{"compound": "Al2AsSb", "space_group": "P3m1", "method": "r2SCAN", "softest optical mode frequency at q = 0 (negative if unstable) [cm⁻¹]": 37.09}
{"compound": "Pb2SSe", "space_group": "R-3m", "method": "PET-OMat-S (machine-learned potential)", "softest optical mode frequency at q = 0 (negative if unstable) [cm⁻¹]": 31.27}
{"compound": "paraelectric LiNbO3", "space_group": "R-3c", "method": "PBE", "softest optical mode frequency at q = 0 (negative if unstable) [cm⁻¹]": -212.7}
{"compound": "MoW₂NbS₈", "space_group": "#156", "method": "GFN1-xTB (tight binding)", "softest optical mode frequency at q = 0 (negative if unstable) [cm⁻¹]": 10.57}
{"compound": "LiGaAsCl", "space_group": "I212121", "system": "at 6 GPa", "method": "PBE", "softest optical mode frequency at q = 0 (negative if unstable) [cm⁻¹]": 77.87}
{"compound": "ordered Ba₀.₅Sr₀.₅In₂Sb₂", "space_group": "#164", "method": "PET-OMat-S (machine-learned potential)", "softest optical mode frequency at q = 0 (negative if unstable) [cm⁻¹]": 24.62}
{"compound": "ordered CdS₀.₅Se₀.₅", "space_group": "#186", "method": "PBE", "softest optical mode frequency at q = 0 (negative if unstable) [cm⁻¹]": 23.99}
{"compound": "ordered Si₀.₅Ge₀.₅", "space_group": "#51", "system": "(010) biaxial strain, ε = +2%", "method": "MACE-MPA-0 (machine-learned potential)", "softest optical mode frequency at q = 0 (negative if unstable) [cm⁻¹]": 108.5}
{"compound": "ordered In₀.₂₅Ga₀.₇₅S", "space_group": "#156", "method": "PET-MAD-S 1.6+D3(BJ) (machine-learned potential)", "softest optical mode frequency at q = 0 (negative if unstable) [cm⁻¹]": 23.43}
{"compound": "2H-SnS2", "space_group": "P-3m1", "system": "+3.6% shear strain between [1-100] and [0001]", "method": "vdW-DF-cx", "softest optical mode frequency at q = 0 (negative if unstable) [cm⁻¹]": 194.4}
{"compound": "C", "space_group": "Fd-3m", "system": "-1.5% uniaxial strain along [110], other dimensions held", "method": "r2SCAN", "softest optical mode frequency at q = 0 (negative if unstable) [cm⁻¹]": 1324, "ε_∞ (isotropic average)": 5.758, "isotropically averaged refractive index n(λ → ∞)": 2.400, "experiment": "unstrained C (diamond, Fd-3m): electronic permittivity = 5.67 (square of refractive index, optical refractive index), refractive index = 2.4 (optical)"}
{"compound": "In₃P₂As", "space_group": "#156", "system": "(0001) biaxial strain, ε = +1.5%", "method": "GFN1-xTB (tight binding)", "softest optical mode frequency at q = 0 (negative if unstable) [cm⁻¹]": 30.85}
{"compound": "FeCoGeSi", "space_group": "P21", "method": "PET-OMat-S (machine-learned potential)", "softest optical mode frequency at q = 0 (negative if unstable) [cm⁻¹]": 148.3}
{"compound": "ordered GaP₀.₂₅As₀.₂₅Sb₀.₅", "space_group": "#82", "method": "r2SCAN", "softest optical mode frequency at q = 0 (negative if unstable) [cm⁻¹]": 70.27}
{"compound": "cinnabar-type HgSe", "system": "at the lattice parameters of HgS", "method": "PBE+D3(BJ)", "softest optical mode frequency at q = 0 (negative if unstable) [cm⁻¹]": 37.24}
{"compound": "VMnP₂", "space_group": "#164", "method": "MACE-MPA-0 (machine-learned potential)", "softest optical mode frequency at q = 0 (negative if unstable) [cm⁻¹]": 228.1}
{"compound": "BiGaPb₂O₆", "space_group": "#123", "method": "PET-OMat-S (machine-learned potential)", "softest optical mode frequency at q = 0 (negative if unstable) [cm⁻¹]": -117.7}
{"compound": "C15 Al₂Y", "system": "at the lattice parameters of LuAl₂", "method": "r2SCAN", "softest optical mode frequency at q = 0 (negative if unstable) [cm⁻¹]": 177.8}
{"compound": "ordered Ta₀.₄Nb₀.₆N", "space_group": "#187", "system": "(0001) biaxial strain, ε = -1.5%", "method": "PET-OMat-S (machine-learned potential)", "softest optical mode frequency at q = 0 (negative if unstable) [cm⁻¹]": 86.73}
{"compound": "LaMnGa2", "space_group": "P4/mmm", "method": "MACE-MPA-0 (machine-learned potential)", "softest optical mode frequency at q = 0 (negative if unstable) [cm⁻¹]": 72.33}
{"compound": "cuprite (Cu₂O)", "system": "+2.4% biaxial strain parallel to (110), zero out-of-plane strain", "method": "MACE-MPA-0 (machine-learned potential)", "softest optical mode frequency at q = 0 (negative if unstable) [cm⁻¹]": 57.96}
{"compound": "K2NiO2", "space_group": "I4/mmm", "system": "-3% biaxial strain in the (001) plane", "method": "PBE+U", "softest optical mode frequency at q = 0 (negative if unstable) [cm⁻¹]": 85.61}
{"compound": "Zr₂W₃Hf₃C₄", "space_group": "#156", "method": "SevenNet-l3i5 (machine-learned potential)", "softest optical mode frequency at q = 0 (negative if unstable) [cm⁻¹]": -81.72}
{"compound": "ZnMg₂O₃", "space_group": "#164", "system": "(0001) biaxial strain, ε = +1%", "method": "PET-OMat-S (machine-learned potential)", "softest optical mode frequency at q = 0 (negative if unstable) [cm⁻¹]": 127.3}